Computed values

interstitial H in amorphous In-Ga-Zn oxide (In:Ga:Zn = 3:1:1) by HISS + transition-state theory with r2SCAN prefactors (remark: a learned potential made the glass; the activation energy is too high, to judge by measurements) => SD over samples of the activation energy for defect diffusion (charge +1, 100–400 °C) 0.12 eV
YAG (Y3Al5O12) (Ia-3d), N on O's site by r²SCAN (remark: the spin is unsure) => number of unpaired electrons (q = +3) 2
amorphous In-Ga-Zn-O (In:Ga:Zn = 3:2:1), O atom (neighbours Ga at 1.81 Å (which has 4 O), In at 2.07 Å (5 O), In at 2.13 Å (6 O); 3.73 Å from the defect) at an O vacancy (charge 0; the missing O was bonded to 2 In, 1 Ga and 1 Zn; nearest metals Ga at 1.5 Å, In at 2.1 Å, In at 2.6 Å, Zn at 2.9 Å and Zn at 3.0 Å) by r2SCAN with a full core hole (remark: such values missed their lab check; a learned potential made the glass) => change in oxygen K-edge X-ray absorption onset energy from that of the same atom without the defect -0.28 eV, centre-of-gravity shift of the O K-edge absorption spectrum with respect to the same atom in the defect-free cell 0.23 eV
amorphous GeS2, one N2 molecule, at one cell's bottleneck, in a ring of 9 Ge and 9 S atoms, centred 2.42 Å from the nearest atom of the undisturbed glass, closest contact N to S 3.11 Å by transition-state theory on r2SCAN+rVV10 (remark: not checked against measurements; a learned potential made the glass; the energy may include a settling of the glass; uncertain by an order of magnitude or more; a real film may be far more permeable) => common logarithm of that cell's permeation coefficient in mol/(m s Pa) for a dilute gas at 25 °C -20.0, common logarithm of that cell's permeation coefficient in mol/(m s Pa) for a dilute gas at 200 °C -17.8, common logarithm of that cell's permeation coefficient in mol/(m s Pa) for a dilute gas at 400 °C -16.7